We ran r2SCAN on monoclinic SrV$_{3}$O$_{8}$ (C2/m) and found that its magnetic moment is 0.08 μB/atom.

When monoclinic Fe$_{2}$IrRh$_{6}$ (C2/m) is calculated with LDA, the magnetic moment is 0.60 μB/atom.

We ran HSE06+D3(BJ) on a two-dimensional structure of tetragonal V$_{2}$S (P4/nmm) (1L) and found that its density of electronic states g(E) within roughly 0.2 eV on either side of the Fermi level is 0.562 states/eV per atom.

We ran HSE06 on hexagonal Ca$_{2}$Mg$_{3}$Zn(10$\bar{1}$0) surface (P6$_{3}$/mmc) (10.6-Å-thick slab) and found that its calculated band gap is 0.00 eV.

We ran LDA on platinum substituting for aluminum ($\mathrm{Pt_{Al}}$) (site 1 of 3) in ZrGa2-type TiAl$_{2}$ (1 of 24 replaced) (remark: doubtful: it includes the strain energy of another functional's geometry) and found that its ΔE$_{sub}$ is -1.45 eV.

We ran MACE-MPA-0 (machine-learned potential) on VCr8 (I4/mmm) and found that its elastic modulus C$_{44}$ is 92.87 GPa, its ν$_{H}$ is 0.273, its v$_{L}$ (polycrystal) is 7.370 km/s, its transverse sound velocity v$_{t}$ of the polycrystalline aggregate is 4.120 km/s and its elastic-constant Debye temperature T$_{D}$ is 597.0 K.

When tetragonal TaFePt$_{2}$ (I4/mmm) is calculated with rev-vdW-DF2, the density of electronic states g(E) within roughly 0.2 eV on either side of the Fermi level is 0.635 states/eV per atom, the Fermi-surface average of v$_{F}$ is 3.499 10⁵ m/s, the spin polarisation in the vicinity of the Fermi level is -46.58 % and the largest on-site spin moment is 2.169 Bohr magnetons.

We ran r²SCAN+rVV10 on chromium substituting for tungsten ($\mathrm{Cr_{W}}$) (site 4 of 4) in trigonal W$_{2}$SSe$_{3}$ (P3m1) (1 of 12 replaced) and found that its lattice parameter a is 3.259 Å, its c-axis lattice parameter is 25.90 Å, its average nearest-neighbor distance at the 6-coordinate dopant site is 2.444 Å and its relative change in volume per atom is -0.659 %.

When the (100) surface of MgMnCu2S4 (I-42m) (13.3 Å film) is calculated with r²SCAN+rVV10 (remark: doubtful: it includes the strain energy of another functional's geometry), the E$_{surf}$ is 0.90 J m-2.

We ran PBEsol on aluminum substituting for boron ($\mathrm{Al_{B}}$) in rhombohedral SrGa$_{2}$B$_{2}$O$_{7}$ (R32) (1 of 8 replaced) and found that its ΔE$_{sub}$ is 0.48 eV.

When tetragonal Mn$_{4}$FePtNi$_{4}$ (P4/m) is calculated with r2SCAN, the heat of formation is -0.30 eV per atom.

We ran HSE06 on Cs substituting for Rb (next to 3 Bi and 6 K) in Rb2K4SbBi (P-6m2) (1 in 6) and found that its calculated max. energy gap near E$_{F}$ is 0.432 eV and its calculated E$_{gap}$ (HOMO-LUMO) is 0.432 eV.